Simulation summary

P42/mnm ZnF2(100) on Cmc21 Sr2Nb2O7(010) by r2SCAN+rVV10 → work of separation per unit area 0.786 J/m², closest atomic contact across the interface 1.89 angstrom, interfacial dipole 0.655 eV
ZnSe/MgSTe (Te fraction 0.1875) interface (substrate: GaAs(001)) by HSE06 + spin-orbit coupling → conduction band discontinuity ΔE_c (positive if higher in MgS₀.₈₁₂₅Te₀.₁₈₇₅) 0.498 eV, theoretical E_g(ZnSe) 2.32 eV, theoretical E_g(MgS₀.₈₁₂₅Te₀.₁₈₇₅) 3.07 eV
GaAsSb (Sb fraction 0.4375)/In₀.₅Al₀.₄₃₇₅Ga₀.₀₆₂₅P interface (substrate: Al₀.₀₆₂₅Ga₀.₉₃₇₅As(001)) by HSE06 + spin-orbit coupling → conduction band discontinuity ΔE_c (positive if higher in In₀.₅Al₀.₄₃₇₅Ga₀.₀₆₂₅P) -1.39e-06 eV, valence band discontinuity ΔE_v (positive if higher in GaAs₀.₅₆₂₅Sb₀.₄₃₇₅) 1.33 eV, theoretical E_g(GaAs₀.₅₆₂₅Sb₀.₄₃₇₅) 0.868 eV, theoretical E_g(In₀.₅Al₀.₄₃₇₅Ga₀.₀₆₂₅P) 2.20 eV
InGaZnO₄(11-20) [R3m]/AlP(110) [F-43m] heterojunction by r2SCAN+rVV10 with HSE06 band edges → valence band discontinuity ΔE_v (positive if higher in InGaZnO₄) -1.54 eV, conduction band discontinuity ΔE_c (positive if higher in InGaZnO₄) -0.819 eV